Calculations on tetragonal CHN (space group I4mm) (at 4 GPa) with HSE06+D3 yield a mean electron effective mass of 1.21 m_e.

With DFT (PBEsol), we obtain for tetragonal HfMgPtZn (space group P4_2/mmc) (+2.4% (001) biaxial strain) a density of states within about 0.2 eV of the Fermi level of 0.439 states/eV per atom, an energy relative to the unstrained cell of 5.956 meV/atom and a mean in-plane stress, positive in tension of 1.999 GPa.

With DFT (PBEsol), we obtain for orthorhombic AsGa2InP2 (space group Pmm2) a formation energy of -0.3 eV/atom.

Calculations on tetragonal Si8W (space group I4/mmm) (same cell size and shape as WAl8) with DFT (PBEsol) yield a density of states within about 0.2 eV of the Fermi level of 0.415 states/eV per atom.

Calculations on monoclinic AsITe (space group P2_1/m) with rev-vdW-DF2 yield a mean electron effective mass of 0.20 m_e.

With HSE06 hybrid DFT, we obtain for orthorhombic MgSTe3Zn3 (space group Amm2) (uniaxially strained by +1% along [100]) a mean electron effective mass of 0.16 m_e.

With PET-OMat-S (machine-learned potential), we obtain for monoclinic Hf2W (space group C2/m) a volume of 20 Å³/atom.

With DFT (PBEsol), we obtain for tetragonal AlInPSb (space group P-4m2) a formation energy of -0.2 eV/atom.

With MS-PBEl, we obtain for hexagonal LaV2 (space group P6/mmm) (remark: not the ground state; doubtful) a formation energy of 0.8 eV/atom.

Calculations on orthorhombic N3Nb4 (space group Cmmm) with PET-MAD-S 1.6 (machine-learned potential) yield a formation energy of -1.2 eV/atom.

With DFT (PBEsol), we obtain for AlCZr2 MAX phase (space group P6_3/mmc) a density of states within about 0.2 eV of the Fermi level of 0.345 states/eV per atom, a shear modulus (Hill average) of 96.76 GPa, a Young's modulus (Hill average) of 233.2 GPa, an elastic constant C11 of 274.3 GPa, an elastic constant C12 of 67.69 GPa and an elastic constant C13 of 67.51 GPa.

Calculations on trigonal CN4Ta3V2 (space group P3m1) with PET-OMat-S (machine-learned potential) yield a bulk modulus of 320 GPa.

With PET-MAD-S 1.6 (machine-learned potential), we obtain for monoclinic CdCu2S2Se2Si (space group C2) a shear modulus (Hill average) of 25.11 GPa, a Young's modulus (Hill average) of 67.16 GPa, a Poisson's ratio (Hill average) of 0.337, a longitudinal speed of sound in a polycrystal of 4.560 km/s, a transverse speed of sound in a polycrystal of 2.260 km/s and an elastic Debye temperature of 275.1 K.

With r2SCAN meta-GGA, we obtain for Gd4SnPTe2 (space group P2/m) (P2/m order with 46% unlike pairs) a calculated band gap of 0.0 eV.

Calculations on a 2D form of NpO5S (+3.6% equibiaxial in-plane strain) with HSE06 hybrid DFT yield a net magnetic moment of 0.1 μB/atom.

With PBEsol+SOC, we obtain for tetragonal CrPd3 (space group I4/mmm) (-2.4% (001) biaxial strain) a density of states within about 0.2 eV of the Fermi level of 1.251 states/eV per atom, a largest spin moment on one atom of 2.635 μB and a largest orbital moment on one atom, in size of 0.032 μB.